Simulation summary

Mn3CrO6 (Ia-3, cubic)
functional: r²SCAN
gain of a non-collinear order over the lowest collinear one: 4.2 meV per magnetic atom
gain of a non-collinear order with the crystal held: 5.2 meV per magnetic atom
gain of a non-coplanar order over the lowest flat or collinear one: 0.9 meV per magnetic atom
gain of the lowest order found, collinear or not, over the try's own: 4.2 meV per magnetic atom
angle between the nearest spins that lie on no one line: 35 °
net moment per magnetic atom with spins free to turn: 0.00 μB